First-principles data

Formula; System; Method; Remark; Result
α-cristobalite SiO2(101) surface with 4.9 single silanol groups/nm²; "reaction O-SiH(NMe2)2* + OH → O-Si(NMe2)2* + H2O (hydrogen abstraction by a radical; following O-H* + SiH(NMe2)3 → O-SiH(NMe2)2* + HNMe2; the grafted Si is bonded to one O of the surface), A_cell = 1.63 nm²"; HSE06-D3(BJ)//r2SCAN+rVV10 with a ωB97M-V cluster correction; not checked against measurements; "reaction energy with reactants and products at infinite separation -0.99 eV; reaction energy ΔEr before product desorption, referenced to the separated reactants -1.16 eV; energy cost of releasing the product molecule from the surface into the gas phase 0.18 eV"
the reaction BOC(CH3)(CHC(CH3)(O))* → acac* + B* on Mo(110); acac: acetylacetonate; optB88-vdW//rev-vdW-DF2; not checked against measurements; reaction energy E_rxn, non-interacting separate adsorbates -0.27 eV
amorphous Al2O3 with 7.2 OH per nm²; "reaction C2H3O2* + H2O → AcOH + OH* at a full inhibitor layer of acetic acid (bound by AcOH + OH* → C2H3O2* + H2O; 5.4 per nm²), 1.11 nm² cell"; r2SCAN+rVV10; "this method missed its lab check on layers' densities and losses; one patch of a glass that a learned potential made; the slab has a lower form"; "ΔEr for forming the adsorbed products from the non-interacting reactants 0.33 eV; reaction energy between isolated reactants and isolated products 1.18 eV; byproduct desorption energy, E_des 0.85 eV"
reaction CH2CH* + O* → C2H2* + OH* on the Ru(0001) surface; -; r2SCAN+rVV10//rev-vdW-DF2; not checked against measurements; reaction energy E_rxn, non-interacting separate adsorbates 0.22 eV